DFT results

Q: What does r²SCAN give for TaNb3B2C2 (Cm)?
A: The heat of formation is -0.38 eV/atom.

Q: What does HSE06 give for Fe2BiSbO8 (Immm) (+2.4% uniaxial strain along [100], other dimensions held)?
A: The lowest zone-centre optic mode frequency (negative when imaginary) is 84.20 cm^-1.